Br-loss channel forming FeBr(CO)⁻ in DEA to gaseous FeBr2(CO) by PBE0-D3(BJ)//ωB97X-D3(BJ) (remark: not checked against measurements) => thermochemical threshold E_th(0 K) 1.54 eV
dissociative electron attachment to gas-phase ZrCl(OH)2 producing ZrCl(OH)⁻ and OH by B2GP-PLYP-D3(BJ)//ωB97X-D3(BJ) (remark: not checked against measurements) => thermochemical threshold E_th(0 K) 4.70 eV
gas-phase dissociative electron attachment e⁻ + MoO2(Me-amd)2 → MoO(Me-amd)2 + O⁻, Me-amd: N,N'-dimethylacetamidinato by B2GP-PLYP-D3(BJ)//ωB97X-D3(BJ) (remark: not checked against measurements) => thermochemical threshold E_th(0 K) 4.03 eV
gas-phase dissociative electron attachment e⁻ + Al(tBu)Cl2 → AlCl2⁻ + tBu by CCSD(T)//ωB97X-D3(BJ) (remark: not checked against measurements) => thermochemical threshold E_th(0 K) 0.72 eV
gas-phase dipolar dissociation e⁻ + CdO → Cd⁺ + O⁻ + e⁻ by r²SCAN-D4//ωB97X-D3(BJ) (remark: not checked against measurements; the neutral has a lower form) => thermochemical threshold E_th(0 K) 8.45 eV
polar dissociation of an isolated CoO(OH)2 molecule to Co(OH)2⁺ and O⁻ by electron impact by r²SCAN-D4//ωB97X-D3(BJ) (remark: not checked against measurements) => thermochemical threshold E_th(0 K) 10.85 eV
gas-phase dissociative electron attachment e⁻ + Ta(vinyl)Cl4 → TaCl4 + C2H3⁻ by ωB97M-V//ωB97X-D3(BJ) (remark: not checked against measurements) => thermochemical threshold E_th(0 K) 1.94 eV
gas-phase dissociative ionization e⁻ + SiCpCl → SiCl + Cp⁺ + 2 e⁻ by PBE0-D3(BJ)//ωB97X-D3(BJ) (remark: not checked against measurements) => thermochemical threshold E_th(0 K) 11.44 eV
the gas-phase ion-pair formation e⁻ + SiCl2(CO) → SiCl(CO)⁺ + Cl⁻ + e⁻ by CCSD(T)//ωB97X-D3(BJ) (remark: not checked against measurements) => thermochemical threshold E_th(0 K) 7.76 eV
gas-phase dissociative ionization e⁻ + SiCl(NHMe) → SiCl⁺ + NHMe + 2 e⁻ by ωB97M-V//ωB97X-D3(BJ) (remark: not checked against measurements) => thermochemical threshold E_th(0 K) 11.46 eV
the gas-phase ion-pair formation e⁻ + HfOCl2 → HfCl2⁺ + O⁻ + e⁻ by r²SCAN-D4//ωB97X-D3(BJ) (remark: not checked against measurements) => thermochemical threshold E_th(0 K) 13.31 eV
NH(g) + e⁻ → N(g) + H⁻(g) by PBE0-D3(BJ)//ωB97X-D3(BJ) (remark: not checked against measurements) => thermochemical threshold E_th(0 K) 2.89 eV